compound  space group  case  functional  remark  result
clean (101) face of TiO₂ in the anatase structure  -  F atom (bonded to Si; one of 2 alike) of intact adsorbed SiF4, 0.86 nm⁻² coverage  r2SCAN on r2SCAN+rVV10 geometries  at best metastable, as a reacted form is lower  ground-state Bader charge of F -0.82 e; Bader charge of F with the core hole (hole charge included) 0.01 e; adsorbate Bader electron gain in the core-hole state (overstates charge transfer) 0.15; CLS_max − CLS_min for F 1s over like atoms (initial state) 0.06 eV
4H-SiC  P63mc  As on Si's site next to F on C's site, 4H polytype, charge 0, on the Si site with 4 C at 1.89 to 1.90 Å and the C site with 4 Si at 1.89 Å, atom: F with 2 Si at 1.63 to 1.91 Å, part of the defect  r2SCAN  -  ground-state Bader charge of F -0.97 e